Compound; Symmetry; Case; Functional; Result
defect chalcopyrite ZnGa₂Se₄; -; -; DFT-PBE; mh* (harmonic average over directions) 0.301 m₀
antiperovskite Ca₃NSb; -; +1.6% uniaxial strain along [001], other dimensions held; DFT-HSE06; theoretical band gap 1.08 eV
BeZnSeTe; No. 156; +1.5% biaxial strain in the (0001) plane; PET-MAD-S 1.6 (machine-learned potential); "E(ε) − E(0) 4.141 meV atom⁻¹; mean in-plane stress σ∥ (positive = tensile) 1.885 GPa"
MgZnSe₂; No. 156; -; revTPSS; E_form -0.96 eV/atom